DFT results

Task: estimate the DFT-r2SCAN result for trigonal dititanium carbide (Ti<sub>2</sub>C) (space group P-3m1, no. 164).
Answer: ρ 4.481 g cm⁻³, mean nearest-neighbor separation 2.117 Å, cell parameter a 3.063 Å, lattice parameter c 4.915 Å and average nearest-neighbor distance at the 3-coordinate Ti site 2.117 Å

Q: What does DFT-r2SCAN give for trigonal WAlInSe<sub>6</sub> (space group P-31c, no. 163)?
A: The ρ is 6.285 g cm⁻³, the mean nearest-neighbor separation is 2.538 Å, the cell parameter a is 6.518 Å, the lattice parameter c is 11.48 Å and the average nearest-neighbor distance at the 2-coordinate Se site is 2.511 Å.